Task: estimate the MACE-MPA-0 (machine-learned potential) result for Sn2GeSe3 (space group No. 156) ((11-20) in-plane biaxial strain of -0.8%).
Answer: frequency of the lowest Γ-point optical mode (negative values denote imaginary frequencies) 14.46 cm^-1

Task: estimate the r2SCAN result for CsKAg2ZrS4 (space group P2) (-1.2% biaxial strain in the (010) plane).
Answer: frequency of the lowest Γ-point optical mode (negative values denote imaginary frequencies) 25.12 cm^-1, one-third of the trace of the high-frequency dielectric tensor 4.368 and static refractive index n(0) averaged over directions 2.090

Task: estimate the r2SCAN result for intermetallic Y3Co2Zn (space group No. 123).
Answer: frequency of the lowest Γ-point optical mode (negative values denote imaginary frequencies) 74.93 cm^-1

Task: estimate the PBEsol result for HfZrO4 (space group Pc) (+0.5% biaxial strain in the (001) plane).
Answer: frequency of the lowest Γ-point optical mode (negative values denote imaginary frequencies) 123.2 cm^-1, one-third of the trace of the high-frequency dielectric tensor 5.329 and static refractive index n(0) averaged over directions 2.308

Task: estimate the r2SCAN result for BaNbP2O8 (space group C2/m) (+2.25% uniaxial strain along [100], other dimensions held).
Answer: frequency of the lowest Γ-point optical mode (negative values denote imaginary frequencies) 53.94 cm^-1

Task: estimate the HSE06+D3 result for mercurous fluoride (space group No. 139) (external pressure of 2 GPa).
Answer: frequency of the lowest Γ-point optical mode (negative values denote imaginary frequencies) 39.98 cm^-1

Task: estimate the r2SCAN result for NbPtCu4 (space group F-43m) (-0.8% biaxial strain in the (110) plane).
Answer: frequency of the lowest Γ-point optical mode (negative values denote imaginary frequencies) 101.9 cm^-1

Task: estimate the PBEsol result for K2ThGeSeS3 (space group No. 6).
Answer: frequency of the lowest Γ-point optical mode (negative values denote imaginary frequencies) -81.37 cm^-1, one-third of the trace of the high-frequency dielectric tensor 6.346 and static refractive index n(0) averaged over directions 2.519